DFT results

When a neutral Te vacancy (next to 3 Mg and 1 Zn) in Zn2CdMgTe4 in #160 (periodic cell with 32 atoms) is calculated with GW (G0W0@r2SCAN), the calculated largest gap near EF is 1.555 eV and the calculated energy gap between occupied and unoccupied states is 1.555 eV.
When Mn incorporated on the Cu sublattice (next to 10 Cu and 2 Ti) in Cu8Ti in #139 (1/24 substitution) is calculated with r2SCAN (remark: doubtful), the net μ_spin per cell is 0.640 μ_B.
We ran HISS on a slab model of the (001) surface of InPtSr (~14 Å thick, indexed on the ordered crystal's axes, outermost Pt replaced by Au) and found that its average DOS within approximately ±0.2 eV of the Fermi level is 0.466 states/eV per atom.
When a (010)-oriented Al2Mn surface in #70 (9.8 Å thin film) is calculated with PBEsol, the mean NN distance is 2.510 Å, the height difference between the highest and lowest nuclei in the film is 9.089 Å and the shortest interatomic distance d_min is 2.482 Å.
When Mg2HfTiP3N in C2/m is calculated with PBEsol, the E_form is -0.8 eV/atom.
We ran r2SCAN on a (110)-oriented ZrTiCrN3 surface in #107 (4.3 Å thin film) and found that its surface energy per unit area is 1.3 J/m².
We ran HSE06 on a (100) film of RuAl8 (about 13 Å thick ({110} on the underlying cubic axes), with Co for the outermost Al) and found that its average DOS within approximately ±0.2 eV of the Fermi level is 0.359 states/eV per atom, its spin polarization near the Fermi level is 3.25 % and its maximum spin magnetic moment on a single atom is 2.037 μ_B.
When GaFeRuHf in #216 is calculated with SevenNet-l3i5 (machine-learned potential), the polycrystalline P-wave velocity is 4.039 km s⁻¹, the transverse wave speed cT in a polycrystalline solid is 1.675 km s⁻¹ and the θD from the mean sound velocity is 230.4 K.
When PdLa in #11 is calculated with PBEsol, the calculated band gap is 0.0 eV.
When the (100) surface of CsCNSe in Pnma (8.1 Å film) is calculated with MACE-MPA-0 (machine-learned potential), the surface energy per unit area is 0.1 J/m².
When a (100)-oriented FeRu3Sc4 surface in #139 (4.5 Å thin film) is calculated with PBEsol+DMFT, the largest persistent d-electron local moment in the paramagnet is 2.387 μ_B and the max. instantaneous d moment is 2.617 μ_B.
When a (100)-oriented CuPdPtHf surface in #119 (9.9 Å thin film) is calculated with HSE06, the calculated band gap is 0.0 eV.
When a 2D form of Ga2S2Te in #166 (thickness 1 layer) is calculated with r2SCAN-L (remark: doubtful: it includes the strain energy of another functional's geometry), the E_form is -0.4 eV/atom.
We ran LDA on the (11-20) surface of Sr2PdZn in R3m (8.8 Å film) and found that its work function φ is 2.1 eV.
When a (110)-oriented NiKCs2F6 surface in #225 (9.4 Å thin film) is calculated with WC, the magnetic moment per atom is 0.1 μ_B/atom.
We ran r2SCAN+rVV10 on Co5Se8 in #119 and found that its average DOS within approximately ±0.4 eV of the Fermi level is 0.554 states/eV per atom.
We ran LDA on fluorite-type cobalt disilicide in #225 and found that its average DOS within approximately ±0.4 eV of the Fermi level is 0.339 states/eV per atom.
We ran PET-MAD-S 1.6 (machine-learned potential) on AgTl2KH4 in #44 (remark: doubtful: the cell and its end members may not have kept one structure) and found that its energy relative to the composition-weighted average of Tl3AgH4 and K3AgH4 in their Imm2 forms is -21.44 meV atom⁻¹.
We ran HSE06 on a neutral Al vacancy (site 2 of 2) in CaMg2Al2N4 in Cm (27-atom cell) and found that its calculated largest gap near EF is 1.532 eV, its calculated energy gap between occupied and unoccupied states is 0.753 eV, its net μ_spin per cell is 3 μ_B and its maximum spin magnetic moment on a single atom is 0.619 μ_B.
We ran PBEsol on a (100)-oriented Al5Ni2Nb surface in #139 (5.9 Å thin film) and found that its average DOS within approximately ±0.2 eV of the Fermi level is 0.459 states/eV per atom.
We ran r2SCAN on neutral vanadium on the Rh site (14-fold site) in Rh5VSc2B2 in #127 (periodic cell with 40 atoms) (remark: doubtful) and found that its average DOS within approximately ±0.4 eV of the Fermi level is 0.401 states/eV per atom, its spin polarization near the Fermi level is 0.91 %, its net μ_spin per cell is 3.721 μ_B and its maximum spin magnetic moment on a single atom is 1.523 μ_B.
We ran BEEF-vdW on a neutral Xe interstitial defect in La3CaSe4 in #221 (periodic cell with 32 atoms) and found that its average DOS within approximately ±0.4 eV of the Fermi level is 0.582 states/eV per atom.
When Ba incorporated on the Sr sublattice in Sn2Au2CaSr in #164 (1/6 substitution) is calculated with HSE06 (remark: doubtful), the average DOS within approximately ±0.4 eV of the Fermi level is 0.304 states/eV per atom.
When a (11-20)-oriented CoLiNa2H6 surface in #164 (5.0 Å thin film) is calculated with LDA, the E_vac − E_CBM is 2.3 eV.
When As incorporated on the S sublattice (site 1 of 3) in Sn2HfS6 in #164 (1/24 substitution) is calculated with LDA (remark: doubtful: it includes the strain energy of another functional's geometry), the substitution energy is 2.0 eV.
When a neutral O interstitial defect in Ga6Ni5 in #12 (33-atom cell, Ni-rich growth conditions) is calculated with LDA (remark: doubtful: it includes the strain energy of another functional's geometry), the E_f is -0.2 eV.
When a (010)-oriented Cu4Au surface in #71 (5.3 Å thin film) is calculated with HSE06, the calculated band gap is 0.0 eV.
We ran PBEsol on the (010) surface of Mg2Cd2STe3 in Cm (11.1 Å film) and found that its surface energy per unit area is 0.3 J/m².
When Pd3Co5 in #139 is calculated with r2SCAN-L (remark: doubtful: it includes the strain energy of another functional's geometry), the E_form is 0.1 eV/atom.
When Sr substituting for Y in YPt3Ga3 in R-3 (1 in 4) is calculated with PBEsol, the substitution energy is 1.5 eV.
When Cs substituting for Ba (site 3 of 3) in Ba4Nb2O9 in P63/m (1 in 8) is calculated with Hartree-Fock, the calculated energy gap between occupied and unoccupied states is 6.750 eV.
We ran PBEsol on a (10-10)-oriented Ga5IrZr3 surface in #189 (11.5 Å thin film) and found that its work function φ is 3.7 eV.